Simulation summary

Compound	Symmetry	System	Theory	Result
W3Ni2Al4	C222	-	PBEsol	DOS within ~0.2 eV of E_F 0.739 states/eV per atom
HfMo2Se5Te	-	sheet	r2SCAN	DOS within ~0.2 eV of E_F 0.202 states/eV per atom
RuNiBi2	P-3m1	-	WC	DOS within ~0.2 eV of E_F 0.717 states/eV per atom; mean Fermi velocity ⟨v_F⟩ 4.860 10⁵ m/s
Ru2CoNiAl4	Cmmm	-	r2SCAN	DOS within ~0.2 eV of E_F 0.422 states/eV per atom